Calculated properties

AgLa$_3$ (P4/mmm, No. 123) was studied in PBEsol, where its lowest optical phonon at the zone centre (negative if imaginary) equals 43.10 cm⁻¹.
Within PBEsol, Fe3Cd (Cmmm) is found to have a highest zone-centre vibration of the computed cell of 284.3 cm⁻¹.
Within r2SCAN+D3(BJ), Nb$_2$S (P4/nmm, No. 129) is found to have a lattice constant a of 3.329 Å, a lattice constant c of 9.141 Å, a density of 7.142 g/cm³, a mean distance to the nearest neighbour of 2.566 Å and a mean distance from S to its 5 nearest neighbours of 2.549 Å.
Within HSE06, Al$_6$CuZnBa$_2$ (R-3m, No. 166) is found to have a volume of 23.5 Å³/atom.
ordered HgSe$_{0.6}$Te$_{0.4}$ (R3m, No. 160) was studied in HSE06, where its volume equals 31.8 Å³/atom.
Within r²SCAN, ordered CdS$_{0.8}$Te$_{0.2}$ (P3m1, No. 156) (on the lattice of Hg5S4Te) is found to have a lowest optical phonon at the zone centre (negative if imaginary) of 15.15 cm⁻¹.
Within MS0, Hg$_2$Pt$_3$ (P-3m1, No. 164) is found to have a volume of 16.6 Å³/atom.
Within r²SCAN, V$_2$TiN (P4/nmm, No. 129) is found to have a lowest optical phonon at the zone centre (negative if imaginary) of 115.4 cm⁻¹.
Within r²SCAN, ZnHgMg$_2$Te$_4$ (Pmm2, No. 25) is found to have a hole mass (harmonic mean over directions) of 0.324 m_e.
Within BEEF-vdW, Co$_4$Sc$_2$BCSi$_2$ (Amm2, No. 38) is found to have a volume of 11.5 Å³/atom.
Within rSCAN, AlB2N3 (P3m1) (at 1.5 GPa) is found to have a calculated smallest direct gap of 4.885 eV.
Within MACE-MPA-0 (machine-learned potential), Cs4OBrI (I4mm) is found to have a bulk modulus of 9 GPa.
Within mTASK, Al$_2$CaS$_4$ (I422, No. 97) is found to have a mean electron effective mass of 0.66 m_e.
Within r²SCAN, Nb$_3$NaO$_8$ (C2/c, No. 15) (remark: doubtful) is found to have a hole mass (harmonic mean over directions) of 2.124 m_e.
Ti4WIn3 (P4/mmm) was studied in PET-OMat-S (machine-learned potential), where its formation energy equals -0.15 eV/atom.
ordered In$_{0.2}$Al$_{0.8}$Sb (I-4m2, No. 119) was studied in PBEsol, where its volume equals 30.2 Å³/atom.